* BaScLiSSe2 (space group Cmcm, no. 63), +2% biaxial strain in the (100) plane: evGW0@r2SCAN calculated Eg^dir 3.208 eV
* AgBS2 (space group P21, no. 4): evGW0@PBEsol calculated Eg^dir 2.317 eV
* AlBAs2 (space group P-4m2, no. 115), +1.5% biaxial strain in the (001) plane: GGA-PBEsol calculated Eg^dir 0.383 eV
* MgCd2Zn3Te6 (space group Pmm2, no. 25): GGA-PBEsol calculated Eg^dir 1.068 eV
* indium monophosphide (space group P42/mnm, no. 136): AK13 calculated Eg^dir 1.807 eV; vs observed: InP (zincblende, F-43m): band gap = 1.42 eV (direct)
* Mg2AgInSe4 (space group I-42m, no. 121), +0.75% biaxial strain in the (100) plane: DD-r2SCANH calculated Eg^dir 2.644 eV
* Rb3TaSeTe3 (space group R3m, no. 160): DSH calculated Eg^dir 2.991 eV
* Be2Zn2Se3Te (space group R3m): mTASK calculated Eg^dir 2.450 eV
* Al3BAs4 (space group Amm2): HSE06 calculated Eg^dir 1.217 eV
* Sn2O3 (space group C2/m), +2% biaxial strain in the (001) plane, other dimensions held: LDA calculated Eg^dir 1.313 eV
* Ba2AuO2Br (space group R-3m, no. 166): BLYP calculated Eg^dir 2.545 eV
* cubic perovskite CaSnO3 (space group Pm-3m): GGA-PBEsol calculated Eg^dir 2.690 eV
* zinc-blende cadmium(II) selenide (space group F-43m, no. 216), +2.4% biaxial strain in the (110) plane: SCAN+rVV10 calculated Eg^dir 0.705 eV; vs observed: unstrained CdSe (zincblende, F-43m): band gap = 1.7 eV (300 K)
* ordered In0.25Al0.75Sb (space group P-4m2, no. 115), on the lattice of GaAl3Sb4: HSE06@PBE calculated Eg^dir 1.652 eV
* carborundum (space group P3m1, no. 156), -1.5% biaxial strain in the (11-20) plane: HSEsol calculated Eg^dir 3.765 eV, ΔE vs. the undeformed cell 8.690 meV/atom, average in-plane normal stress (+ tensile, − compressive) -9.288 GPa; vs observed: unstrained SiC (3C, F-43m): smallest direct gap = 6.0 eV (298 K)
* diyttrium trisulfide (space group Fddd, no. 70): GLLB-SC calculated Eg^dir 3.792 eV; vs observed: Y2S3 (monoclinic, P21/m): band gap = 2.58 eV